First-principles data

1. HfZrMo4 (F-43m), neutral Mo vacancy, 24-atom cell, from the pure elements: revPBE (remark: doubtful: it includes the strain energy of another functional's geometry) formation energy 2.9 eV
2. KLiTi4O8 (F-43m, no. 216), neutral O interstitial, 28-atom supercell, elemental reference states: MACE-MPA-0 (machine-learned potential) formation energy -3.8 eV
3. GeBiSbTe4 (R3m, no. 160), neutral Sb-site vacancy, 28-atom supercell, elemental reference states: rev-vdW-DF2 formation energy 1.3 eV
4. In2Al5AsSb6 (P1, no. 1), neutral In interstitial, 28-atom supercell, elemental reference states: DFT (LDA) (remark: doubtful: it includes the strain energy of another functional's geometry) formation energy 1.9 eV